First-principles data

| crystal | space group | theory | net magnetic moment μ [μB/atom] |
|---|---|---|---|
| KBa4Sb3O | I4/mcm | r2SCAN+rVV10 | 0.0 |
| LiZr2Pb | F-43m | r2SCAN | 0.9 |